{"formula": "tetragonal Au2Sr", "sg": "I41/amd", "xc": "r2SCAN", "CIELAB lightness": 75, "CIELAB a*": -5, "b* coordinate in CIELAB colour space": -3, "C* value in CIELAB color space": 6}
{"formula": "orthorhombic CaCu2La2Si4Zn2", "sg": "Immm", "xc": "r2SCAN", "CIELAB lightness": 77, "CIELAB a*": -1, "b* coordinate in CIELAB colour space": 2, "C* value in CIELAB color space": 3}
{"formula": "orthorhombic Al2Ga4Sr", "sg": "Immm", "xc": "r2SCAN", "CIELAB lightness": 84, "CIELAB a*": -2, "b* coordinate in CIELAB colour space": 2, "C* value in CIELAB color space": 3}
{"formula": "hexagonal Cu2SnTi", "sg": "P63/mmc", "xc": "r2SCAN", "CIELAB lightness": 78, "CIELAB a*": 2, "b* coordinate in CIELAB colour space": 0.00, "C* value in CIELAB color space": 2}
{"formula": "monoclinic Al2La8Pd", "sg": "C2/m", "xc": "r2SCAN", "CIELAB lightness": 84, "CIELAB a*": 0.00, "b* coordinate in CIELAB colour space": 1, "C* value in CIELAB color space": 1}
{"formula": "rhombohedral Bi3In3S8", "sg": "R-3m", "xc": "r2SCAN+rVV10", "CIELAB lightness": 59, "CIELAB a*": 2, "b* coordinate in CIELAB colour space": -5, "C* value in CIELAB color space": 5}
{"formula": "orthorhombic HfMoNb2", "sg": "Immm", "xc": "r2SCAN", "CIELAB lightness": 79, "CIELAB a*": 1, "b* coordinate in CIELAB colour space": 2, "C* value in CIELAB color space": 3}
{"formula": "cubic Ag2MgY", "sg": "Fm-3m", "xc": "r2SCAN", "CIELAB lightness": 77, "CIELAB a*": 14, "b* coordinate in CIELAB colour space": 15, "C* value in CIELAB color space": 21}